First-principles data

B2GP-PLYP-D3(BJ)//ωB97X-D3(BJ) gives the gas-phase dissociative electron attachment e⁻ + ZnH(OtBu) → Zn(OtBu) + H⁻ (remark: not checked against measurements) a thermochemical onset at 0 K of 2.85 eV.
PBE0-D3(BJ)//ωB97X-D3(BJ) gives the gas-phase dissociative ionization e⁻ + GaMe2(OPh) → GaMe(OPh) + CH3⁺ + 2 e⁻ (remark: not checked against measurements) a thermochemical onset at 0 K of 13.11 eV.